We ran r²SCAN on BaFe₄As₄ [P4/mmm] (no spin) and found that its computed Eg is 0.0 eV.
When Pd₃Sc₂S₆ [P6₃/mmc] is calculated with rev-vdW-DF2, the volume per atom is 22 Å³ per atom.